compound & symmetry & case & method & calculated energy gap [eV] & lab value \\
\hline
HfTiAuCu & P4mm & (110) surface, 4.6 Å film & DFT (PBEsol) & 0.0 & - \\
Ba2SiSe2S2 & P21/m & - & hybrid DFT (HSE06) & 3.5 & - \\
SnS & P2_12_12_1 & - & DFT (PBEsol) & 1.0 & SnS (herzenbergite, Pnma): band gap = 1.1 eV (indirect) \\
BaPt2Sb2 & C2/m & (110) surface, 14.3 Å thick & hybrid DFT (HSE06) & 0.0 & bulk BaPt2Sb2 (monoclinic variant of CaBe2Ge2 type, C2/m): band gap = 0 eV (a metal, no gap) \\